{"compound": "gallium aluminum antimonide GaAlSb₂", "space_group": "Pmm2, orthorhombic", "method": "HSE06", "calculated largest energy gap near the Fermi level [eV]": 1.246, "calculated energy gap between occupied and unoccupied states [eV]": 1.246}
{"compound": "Hf2SnGeO8", "space_group": "Pmmm", "system": "Cl substituting for O (next to 1 Hf and 2 Sn), 1 in 24", "method": "HSE06", "calculated largest energy gap near the Fermi level [eV]": 3.088, "calculated energy gap between occupied and unoccupied states [eV]": 0.000}
{"compound": "orthorhombic lanthanum tantalate", "system": "Rh_Ta center, sublattice concentration 1/4", "method": "CAM-B3LYP", "remark": "doubtful", "calculated largest energy gap near the Fermi level [eV]": 5.221, "calculated energy gap between occupied and unoccupied states [eV]": 5.221}
{"compound": "CaTi2O4-type magnesium aluminum oxide", "method": "r2SCAN+D3(BJ)", "calculated largest energy gap near the Fermi level [eV]": 6.292, "calculated energy gap between occupied and unoccupied states [eV]": 6.292}